Q: What does PBE+D3(BJ) give for orthorhombic Al1 B7 P8 (Pmm2)?
A: The volume per atom is 16 A^3/atom.